Computed values

Formula  Space group  Case  Method  Remark  Result
tetragonal hafnium silicate  I4_1/amd  vanadium-on-Hf substitution, charge 0, spin 1/2, about D2d symmetry, nucleus: O with 1 Si at 1.63 Å, 1 Hf at 2.11 Å and 1 V at 2.17 Å, 2.17 Å from the atom with the most spin, mean of 4 alike  HSE06  -  principal ¹⁷O hyperfine value (smallest in size) 2.13 MHz; principal ¹⁷O hyperfine value (middle in size) 2.97 MHz; principal ¹⁷O hyperfine value (largest in size) 14.0 MHz; core-polarization part of the isotropic ¹⁷O hyperfine coupling -3.60 MHz
clean Si(100)-p(2×2) with buckled dimers  -  one impact of a neutral 25 eV Ne atom, θ_i = 0° from the normal, aim point 0.1 Å off the topmost Si, impact parameter b = 0.10 Å (top Si) and 1.82 Å (Si, 1.4 Å deep), T_slab = 0 K, at peak projectile force F_max  r2SCAN molecular dynamics  one trajectory, not a mean  force on the projectile 50.6 eV/Å; distance from the projectile to the nearest Si atom 1.16 Å; kinetic energy of the projectile 5.51 eV
Sc-substituted polar orthorhombic ZrO2 with Sc on 12.5% of cation sites and 3.12% of the O sites vacant to compensate it  -  Zr28Sc4O62 SQS (one configuration), (001) film strained biaxially by +2%, collective polarization reversal with role reversal of polar and spacer layers  r2SCAN+rVV10  not checked against measurements; the polar phase is strongly distorted  switching barrier 21.9 meV per formula unit; energy of the reversed state relative to the start, with the dopants left in place 18.0 meV per formula unit; spontaneous polarization (half the charge switched along c) 33.9 μC/cm²
amorphous indium gallium oxide with an atomic In:Ga ratio of 2:1  -  O atom (bonded to 1 In and 2 Ga at 1.82 to 2.04 Å), pristine structure from quench run 7  LAK on r2SCAN geometries  such values missed their lab check; a learned potential made the glass  quadrupole coupling C_Q of ¹⁷O 5.30 MHz